crystal & space group & theory & bandwidth of hyperbolic dispersion [eV] & mean imaginary part of the interband dielectric function from 800 to 2500 nm \\
\hline
Y$_{2}$Cu$_{2}$Ga & C2/c, monoclinic & r²SCAN & 0.00 & 47 \\
BiSn5Te4 & I4/mmm & r²SCAN+rVV10 & 0.00 & 60 \\